Calculated properties

When CuCl$_2$ (copper(II) chloride) [I$\bar{4}$2d, no. 122] is calculated with DFT-HSE06, the mean AM spin splitting at the HSE06 level is 0.017 eV.
We ran a study of an altermagnet's splitting in HSE06 (with r2SCAN+U's k-mesh correction) on tetragonal lithium manganese(III) oxide [I4$_1$/amd, no. 141] (remark: from a coarse k-mesh) and found that its mean AM spin splitting at the HSE06 level is 0.078 eV.
We ran a test of r2SCAN+U's magnetic order (no splitting calculated) on Cd2MnO4 [Pbam] (remark: not an altermagnet, but too close in energy to one to be ranked) and found that its mean AM spin splitting at the HSE06 level is 0.000 eV.
We ran a study of an altermagnet's splitting in HSE06 (with r2SCAN's k-mesh correction) on Ho$_2$CuO$_4$ [Cmce, no. 64] (remark: from a coarse k-mesh) and found that its mean AM spin splitting at the HSE06 level is 0.017 eV.
We ran DFT-HSE06 on Ba2Mn2O5 [C2] and found that its mean AM spin splitting at the HSE06 level is 0.047 eV.
When Fe2VO5 [C2/c] is calculated with a study of an altermagnet's splitting in HSE06 (with r2SCAN+U's k-mesh correction) (remark: from a coarse k-mesh), the mean AM spin splitting at the HSE06 level is 0.242 eV.
When Cr$_2$(OH)$_3$Cl$_3$ [Cm, no. 8] is calculated with a test of r2SCAN+U's magnetic order (no splitting calculated) (remark: not an altermagnet), the mean AM spin splitting at the HSE06 level is 0.000 eV.
When MnZrO3 [R3c] is calculated with DFT-HSE06, the mean AM spin splitting at the HSE06 level is 0.012 eV.
We ran a study of an altermagnet's splitting in HSE06 (with r2SCAN+U's k-mesh correction) on Cu$_2$BeO$_3$ [I$\bar{4}$m2, no. 119] (remark: from a coarse k-mesh) and found that its mean AM spin splitting at the HSE06 level is 0.346 eV.
When SrFe$_2$S$_4$ [I422, no. 97] is calculated with DFT-HSE06, the mean AM spin splitting at the HSE06 level is 0.023 eV.
We ran a test of r2SCAN+U's magnetic order (no splitting calculated) on monoclinic lutetium nickelate (remark: not an altermagnet) and found that its mean AM spin splitting at the HSE06 level is 0.000 eV.
We ran a test of r2SCAN's magnetic order (no splitting calculated) on Mg2Cr3VS8 [R-3m] (remark: not an altermagnet) and found that its mean AM spin splitting at the HSE06 level is 0.000 eV.
When FeVO3 [R3c] is calculated with DFT-HSE06, the mean AM spin splitting at the HSE06 level is 0.047 eV.
When Fe2VS4 [C2] is calculated with DFT-HSE06, the mean AM spin splitting at the HSE06 level is 0.070 eV.
We ran a test of r2SCAN+rVV10's magnetic order (no splitting calculated) on BiNiO$_2$F [P4mm, no. 99] (remark: not an altermagnet) and found that its mean AM spin splitting at the HSE06 level is 0.000 eV.
When CuGaVO$_5$ [Pnma, no. 62] is calculated with a study of an altermagnet's splitting in HSE06 (with r2SCAN+U's k-mesh correction) (remark: from a coarse k-mesh), the mean AM spin splitting at the HSE06 level is 0.010 eV.
When MoNBr$_2$ [Ama2, no. 40] is calculated with a test of r2SCAN+U+rVV10's magnetic order (no splitting calculated) (remark: not an altermagnet, but too close in energy to one to be ranked), the mean AM spin splitting at the HSE06 level is 0.000 eV.
We ran a test of r2SCAN+U's magnetic order (no splitting calculated) on CoO [P42/mmc] (remark: not an altermagnet) and found that its mean AM spin splitting at the HSE06 level is 0.000 eV.
When CoTeO$_4$ [I4$_1$md, no. 109] is calculated with a test of r2SCAN+U's magnetic order (no splitting calculated) (remark: not an altermagnet), the mean AM spin splitting at the HSE06 level is 0.000 eV.
We ran DFT-HSE06 on Ni2MnF6 [P42/mnm] and found that its mean AM spin splitting at the HSE06 level is 0.056 eV.
When Cm$_2$ZrO$_5$ [C2/c, no. 15] is calculated with DFT-HSE06, the mean AM spin splitting at the HSE06 level is 0.041 eV.
When AlV$_2$O$_4$ [C2/m, no. 12] is calculated with a test of r2SCAN+U's magnetic order (no splitting calculated) (remark: not an altermagnet), the mean AM spin splitting at the HSE06 level is 0.000 eV.
When MnVF$_7$ [C2/m, no. 12] is calculated with a test of r2SCAN+U's magnetic order (no splitting calculated) (remark: not an altermagnet), the mean AM spin splitting at the HSE06 level is 0.000 eV.
When CuGeO3 [Cc] is calculated with a test of r2SCAN+U's magnetic order (no splitting calculated) (remark: not an altermagnet), the mean AM spin splitting at the HSE06 level is 0.000 eV.